DFT results

amorphous multicomponent oxide with In, Ga and Zn cations in a mole ratio of 2:1:2, O atom (neighbours Zn at 1.95 Å (which has 4 O), Zn at 2.00 Å (4 O), Zn at 2.05 Å (5 O), In at 2.34 Å (5 O); 2.66 Å from the defect) at an O vacancy holding one H (charge -1; as H on metal; the missing O was bonded to 1 In, 1 Ga and 1 Zn; nearest metals Ga at 1.8 Å, Zn at 1.9 Å, Zn at 2.5 Å, In at 2.7 Å and Ga at 3.6 Å) | DFT-r2SCAN (remark: not checked against measurements; a learned potential made the glass; it may ionize in a larger cell; metals trap two of the electrons, and in HSE06 such forms are almost never as stable as charge +1; without the cell's charged background, about 0.2 eV higher per unit of positive charge; with the core hole its sign may differ) | initial-state O 1s binding-energy shift (relative to its element's mean in the defect-free film): -0.45 eV | initial-state O 1s binding-energy shift (relative to the same atom without the defect): -0.55 eV
a-InGaO (In:Ga = 1:5), O atom (bonded to 3 Ga; 2.66 Å from the defect) at an O vacancy holding one H (charge -1; as H on metal; the missing O was bonded to 1 In and 2 Ga; nearest metals Ga at 1.4 Å, Ga at 1.6 Å, In at 2.4 Å, Ga at 2.8 Å and Ga at 3.4 Å) | DFT-r2SCAN (remark: not checked against measurements; a learned potential made the glass; metals trap two of the electrons, and in HSE06 such forms are almost never as stable as charge +1; without the cell's charged background, about 0.2 eV higher per unit of positive charge; with the core hole its sign may differ) | initial-state O 1s binding-energy shift (relative to its element's mean in the defect-free film): -0.04 eV | initial-state O 1s binding-energy shift (relative to the same atom without the defect): -0.08 eV
amorphous In-Ga oxide (In:Ga = 1:2), O atom (bonded to 3 Ga; 2.89 Å from the defect) at an O vacancy holding two H (charge +2; as one H on metal and a hydroxyl; the missing O was bonded to 3 Ga; nearest metals Ga at 2.0 Å, Ga at 2.1 Å, Ga at 2.3 Å, Ga at 2.8 Å and Ga at 3.1 Å) | DFT-r2SCAN (remark: not checked against measurements; a learned potential made the glass; without the cell's charged background, about 0.2 eV higher per unit of positive charge; with the core hole its sign may differ) | initial-state O 1s binding-energy shift (relative to its element's mean in the defect-free film): 0.42 eV | initial-state O 1s binding-energy shift (relative to the same atom without the defect): 0.22 eV
InGaZnO₄ with an amorphous structure, O atom (bonded to 1 In, 1 Ga and 1 Zn; 2.72 Å from the defect) at an O vacancy holding one H (charge -1; as H on metal; the missing O was bonded to 2 In and 1 Zn; nearest metals In at 1.8 Å, In at 1.9 Å, Zn at 2.2 Å, Ga at 2.8 Å and Ga at 3.0 Å) | DFT-r2SCAN (remark: not checked against measurements; a learned potential made the glass; the structure isn't a minimum in HSE06; it may ionize in a larger cell; metals trap two of the electrons, and in HSE06 such forms are almost never as stable as charge +1; without the cell's charged background, about 0.2 eV higher per unit of positive charge; with the core hole its sign may differ) | initial-state O 1s binding-energy shift (relative to its element's mean in the defect-free film): -0.98 eV | initial-state O 1s binding-energy shift (relative to the same atom without the defect): -0.10 eV
a-GaZnO (Ga:Zn = 2:1), O atom (bonded to 3 Ga; 3.64 Å from the defect) at interstitial H (charge +1; as a hydroxyl; nearest metals Zn at 2.3 Å, Ga at 2.4 Å, Zn at 2.5 Å, Ga at 2.7 Å and Ga at 3.2 Å) | DFT-r2SCAN (remark: not checked against measurements; a learned potential made the glass; includes a lasting rearrangement of the glass; without the cell's charged background, about 0.2 eV higher per unit of positive charge; with the core hole its sign may differ) | initial-state O 1s binding-energy shift (relative to its element's mean in the defect-free film): 0.89 eV | initial-state O 1s binding-energy shift (relative to the same atom without the defect): 0.24 eV
a-InZnO (In:Zn = 1:3), interstitial H (charge -1; with two electrons trapped on metals) | DFT-r2SCAN (remark: not checked against measurements; a learned potential made the glass; without the cell's charged background, about 0.2 eV higher per unit of positive charge; with the core hole its sign may differ; most sites may ionize in a larger cell; most sites include a lasting rearrangement of the glass; most sites are probably less stable than at charge +1) | initial-state O 1s binding-energy shift (averaged over the O other than a hydroxyl's within 4 Å of the defect, relative to the same atoms without it, mean over 29 sites): -0.07 eV | initial-state O 1s binding-energy shift (averaged over the O other than a hydroxyl's within 4 Å of the defect, relative to the same atoms without it, lowest of 29 sites): -0.25 eV | initial-state O 1s binding-energy shift (averaged over the O other than a hydroxyl's within 4 Å of the defect, relative to the same atoms without it, highest of 29 sites): 0.16 eV
amorphous multicomponent oxide with In, Ga and Zn cations in a mole ratio of 1:3:6, O atom (bonded to 4 Zn; 3.12 Å from the defect) at two interstitial H from a split H2 (charge 0; as one H on metal and a hydroxyl; the metals nearest to either H are Zn at 1.7 Å, Zn at 1.8 Å, Ga at 2.3 Å, Zn at 2.5 Å and In at 2.7 Å) | DFT-r2SCAN (remark: not checked against measurements; a learned potential made the glass; with the core hole its sign may differ) | initial-state O 1s binding-energy shift (relative to its element's mean in the defect-free film): -0.26 eV | initial-state O 1s binding-energy shift (relative to the same atom without the defect): 0.19 eV
a-InGaO (In:Ga = 1:1), O atom (bonded to 1 In and 2 Ga; 3.49 Å from the defect) at interstitial H (charge +1; as a hydroxyl; nearest metals Ga at 2.3 Å, Ga at 2.4 Å, Ga at 2.7 Å, Ga at 2.8 Å and In at 2.9 Å) | DFT-r2SCAN (remark: not checked against measurements; a learned potential made the glass; without the cell's charged background, about 0.2 eV higher per unit of positive charge; with the core hole its sign may differ) | initial-state O 1s binding-energy shift (relative to its element's mean in the defect-free film): 0.49 eV | initial-state O 1s binding-energy shift (relative to the same atom without the defect): 0.13 eV
a-InZnO (In:Zn = 1:2), O atom (bonded to 1 In and 3 Zn; 3.21 Å from the defect) at an O vacancy with one H 2.9 Å away (charge -1; as H on metal; the missing O was bonded to 1 In and 3 Zn; the metals nearest to the vacant site are Zn at 1.5 Å, Zn at 1.6 Å, Zn at 1.9 Å, In at 2.7 Å and In at 2.9 Å) | DFT-r2SCAN (remark: not checked against measurements; a learned potential made the glass; metals trap two of the electrons, and in HSE06 such forms are almost never as stable as charge +1; without the cell's charged background, about 0.2 eV higher per unit of positive charge; with the core hole its sign may differ) | initial-state O 1s binding-energy shift (relative to its element's mean in the defect-free film): -0.12 eV | initial-state O 1s binding-energy shift (relative to the same atom without the defect): -0.07 eV
amorphous In-Zn oxide (In:Zn = 1:5), O atom (bonded to 2 In and 2 Zn; 2.96 Å from the defect) at interstitial H (charge +1; as a hydroxyl; nearest metals Zn at 2.2 Å, Zn at 2.3 Å, Zn at 2.4 Å, Zn at 2.5 Å and Zn at 2.6 Å) | DFT-r2SCAN (remark: not checked against measurements; a learned potential made the glass; without the cell's charged background, about 0.2 eV higher per unit of positive charge; with the core hole its sign may differ) | initial-state O 1s binding-energy shift (relative to its element's mean in the defect-free film): 0.39 eV | initial-state O 1s binding-energy shift (relative to the same atom without the defect): 0.10 eV
amorphous In-Ga-Zn oxide (In:Ga:Zn = 5:1:6), O atom (bonded to 2 In and 2 Zn; 3.52 Å from the defect) at interstitial H (charge +1; as a hydroxyl; nearest metals Zn at 2.4 Å, In at 2.5 Å, In at 2.6 Å, In at 2.7 Å and In at 3.0 Å) | DFT-r2SCAN (remark: not checked against measurements; a learned potential made the glass; the structure isn't a minimum in HSE06; without the cell's charged background, about 0.2 eV higher per unit of positive charge; with the core hole its sign may differ) | initial-state O 1s binding-energy shift (relative to its element's mean in the defect-free film): -0.02 eV | initial-state O 1s binding-energy shift (relative to the same atom without the defect): 0.12 eV
amorphous multicomponent oxide with In, Ga and Zn cations in a mole ratio of 5:1:3, O atom (bonded to 2 In and 1 Ga; 3.40 Å from the defect) at an O vacancy (charge 0; the missing O was bonded to 4 In; nearest metals In at 1.8 Å, In at 1.9 Å, In at 1.9 Å, In at 3.6 Å and In at 3.7 Å) | DFT-r2SCAN (remark: not checked against measurements; a learned potential made the glass; with the core hole its sign may differ) | initial-state O 1s binding-energy shift (relative to its element's mean in the defect-free film): -0.11 eV | initial-state O 1s binding-energy shift (relative to the same atom without the defect): -0.22 eV
amorphous In-Zn oxide (In:Zn = 2:1), O atom (bonded to 4 In; 3.32 Å from the defect) at an O vacancy (charge 0; the missing O was bonded to 3 In; nearest metals In at 1.6 Å, In at 2.0 Å, In at 2.1 Å, Zn at 3.6 Å and Zn at 3.6 Å) | DFT-r2SCAN (remark: not checked against measurements; a learned potential made the glass; with the core hole its sign may differ) | initial-state O 1s binding-energy shift (relative to its element's mean in the defect-free film): 0.04 eV | initial-state O 1s binding-energy shift (relative to the same atom without the defect): 0.05 eV
amorphous multicomponent oxide with In, Ga and Zn cations in a mole ratio of 4:2:3, O atom (neighbours Ga at 1.97 Å (which has 6 O), In at 2.09 Å (4 O), In at 2.09 Å (5 O); 3.55 Å from the defect) at an O vacancy holding one H (charge -1; as H on metal; the missing O was bonded to 1 In, 1 Ga and 2 Zn; nearest metals Ga at 1.7 Å, Zn at 1.9 Å, Zn at 1.9 Å, In at 2.6 Å and Ga at 3.2 Å) | DFT-r2SCAN (remark: not checked against measurements; a learned potential made the glass; metals trap two of the electrons, and in HSE06 such forms are almost never as stable as charge +1; without the cell's charged background, about 0.2 eV higher per unit of positive charge; with the core hole its sign may differ) | initial-state O 1s binding-energy shift (relative to its element's mean in the defect-free film): -0.31 eV | initial-state O 1s binding-energy shift (relative to the same atom without the defect): -0.33 eV
amorphous multicomponent oxide with In, Ga and Zn cations in a mole ratio of 2:3:1, O atom (bonded to 2 In, 1 Ga and 1 Zn; 3.05 Å from the defect) at an O vacancy (charge 0; the missing O was bonded to 2 In and 1 Ga; nearest metals Ga at 1.5 Å, In at 2.4 Å, In at 2.5 Å, Zn at 2.9 Å and Ga at 2.9 Å) | DFT-r2SCAN (remark: not checked against measurements; a learned potential made the glass; with the core hole its sign may differ) | initial-state O 1s binding-energy shift (relative to its element's mean in the defect-free film): 0.01 eV | initial-state O 1s binding-energy shift (relative to the same atom without the defect): 0.12 eV
amorphous multicomponent oxide with In, Ga and Zn cations in a mole ratio of 2:1:3, O atom (bonded to 2 In and 1 Zn; 2.91 Å from the defect) at interstitial H (charge -1; as H on metal; nearest metals Ga at 1.6 Å, In at 1.9 Å, Zn at 2.7 Å, Zn at 3.0 Å and Ga at 3.2 Å) | DFT-r2SCAN (remark: not checked against measurements; a learned potential made the glass; usually not the lowest form at this charge; without the cell's charged background, about 0.2 eV higher per unit of positive charge; with the core hole its sign may differ) | initial-state O 1s binding-energy shift (relative to its element's mean in the defect-free film): -0.66 eV | initial-state O 1s binding-energy shift (relative to the same atom without the defect): -0.15 eV